Simulation summary

We ran HSE06 on Hf on Si's site near the interface of monoclinic HfO2(001) on amorphous SiO2 (site in the amorphous SiO2 film, 0.9 Å off interface 2, CN = 4 (O)) (remark: one site in one model; this method missed its lab check) and found that its effective correlation energy U_eff at charge state -1 is 0.67 eV.
We ran HISS on In interstitial near the amorphous HfO2/amorphous InGaZn4O7 interface (6.0 Å into the amorphous HfO2 from interface 1, bonded to 6 O at charge +3, bonded to 1 Hf + 3 O at charge +1) (remark: one site in one model; not converged with the cell's size; the same calculation in HSE06 missed its lab check) and found that its effective correlation energy U_eff at charge state +2 is -0.62 eV.
We ran TASK on a silicon monovacancy near the interface of Si3N4 with the (111) face of silicon (site with 4 bonded Si neighbours, 7.0 Å into Si from interface 1) (remark: one site in one model; a nearby site is lower; a lower state of another sort isn't counted; not converged with the cell's size; the same calculation in HSE06 missed its lab check) and found that its effective correlation energy U_eff at charge state -1 is 0.31 eV.
We ran TASK on S_O near the a-HfO2/monolayer MoS2 interface (site in the amorphous HfO2 film, 1.4 Å off interface 2, CN = 4 (Hf)) (remark: one site in one model; includes a wider rearrangement of the stack; not converged with the cell's size; the same calculation in HSE06 missed its lab check) and found that its effective correlation energy U_eff at charge state +1 is -1.22 eV.
We ran HSE06 on N replacing O near the interface of an amorphous Al2O3 layer on amorphous InGaZnO4 (distance to interface 2 = 0.4 Å, in a-Al2O3, nearest neighbors 2 × Al, 2 × In) (remark: one site in one model; includes a wider rearrangement of the stack; not converged with the cell's size; this method missed its lab check) and found that its effective correlation energy U_eff at charge state +2 is 0.59 eV.
We ran HISS on a near-interface O vacancy in SiO2/4H-SiC(1-100) (site in the amorphous SiO2 film, 0.4 Å off interface 1, CN = 2 (Si)) (remark: one site in one model; its rebonding leaves an atom further out short of a bond; involves a charge that breaks a bond of the interface's own; the same calculation in HSE06 missed its lab check) and found that its effective correlation energy U_eff at charge state 0 is 2.53 eV and its effective correlation energy U_eff at charge state -1 is 0.81 eV.
When a vacant O site near the interface between SiO2 and relaxed Si0.25Ge0.75(001) (site in the amorphous SiO2 film, 3.1 Å off interface 1, CN = 2 (Si)) is calculated with HSE06 (remark: one site in one model; not converged with the cell's size; this method missed its lab check), the effective correlation energy U_eff at charge state +1 is -1.95 eV.
We ran r²SCAN on interstitial H near the interface of monoclinic ZrO2(001) on amorphous SiO2 (6.8 Å into the amorphous SiO2 from interface 2, bonded to 1 O at charge +1, bonded to 1 Si at charge -1) (remark: one site in one model; its depth differs with its charge; the same calculation in HSE06 missed its lab check) and found that its effective correlation energy U_eff at charge state 0 is -1.12 eV.
We ran HISS on interstitial H near the interfaces of the Si(001)/SiO2/Hf0.5Zr0.5O2 stack (0.6 Å into amorphous SiO2 from interface 2 = first SiO2/Hf0.5Zr0.5O2 boundary, +1 state bonded to 1 O, -1 state bonded to 1 Hf) (remark: one site in one model; the H stays a proton, with its electrons on the stack's own atoms; its depth differs with its charge; the same calculation in HSE06 missed its lab check) and found that its effective correlation energy U_eff at charge state 0 is -1.71 eV.
We ran HISS on O interstitial near the amorphous Hf0.5Zr0.5O2/amorphous SiO2 interface (4.0 Å into amorphous Hf0.5Zr0.5O2 from interface 1, bonded to 3 Hf + 1 O at charge +2 and to 1 Hf + 1 Si at charge -2) (remark: one site in one model; includes a wider rearrangement of the stack; the defect moves or rebonds away from this site; not converged with the cell's size; the same calculation in HSE06 missed its lab check) and found that its effective correlation energy U_eff at charge state +1 is -0.62 eV.
We ran TASK on interstitial H near the Al2SiO5/GaN(0001) interface (2.5 Å into the amorphous Al2SiO5 from interface 1, the Ga face, (0001), of GaN against Al2SiO5, bonded to 1 O at charge +1, bonded to 1 Al + 1 Si at charge -1) (remark: one site in one model; includes a wider rearrangement of the stack; the same calculation in HSE06 missed its lab check) and found that its effective correlation energy U_eff at charge state 0 is -4.31 eV.
We ran HISS on a Ge vacancy near the interface of pseudomorphic Si on Si0.75Ge0.25(001) (d_int = 7.5 Å in Si0.75Ge0.25 (interface #1), 1NN shell: 2 Ge, 2 Si) (remark: one site in one model; includes a wider rearrangement of the stack; the same calculation in HSE06 missed its lab check) and found that its effective correlation energy U_eff at charge state +1 is 0.33 eV and its effective correlation energy U_eff at charge state 0 is 0.30 eV.